DFT results

Formula; Symmetry; Case; Functional; Remark; Effective activation energy at 300 °C of diffusion by the Co antisite-vacancy pair, formation plus migration [eV]
cobalt disilicide; Fm-3m, #225; 0.2 at.% excess Co; r2SCAN + dilute-defect thermodynamics; "this method missed its lab check on diffusion in compounds; a lower path may exist"; 4.91